First-principles data

At the r2SCAN level, orthorhombic NbAs (Cmcm, No. 63) shows an Im ε_inter at ħω = 3 eV of 16 and an Im ε_inter at ħω = 5 eV of 14.